First-principles data

## reaction Ni(CH2CHCH2)2* → Ni(CH2CHCH2)* + CH2CHCH2* on Ni-terminated δ-Ni2Si(100) (axes b < a < c) precovered with 5.7 Cl per nm², surface cell area 1.05 nm²
rev-vdW-DF2 results
remark: the saddle has no imaginary mode on a rigid slab; close to its periodic image, so may depend on the cell's size
breaking Ni-C bond distance at the TS: 2.62 Å
net Bader charge of the adsorbate at the transition state: -0.32 e
ΔE$_{ZPE}$‡ for the forward reaction: 0.00 eV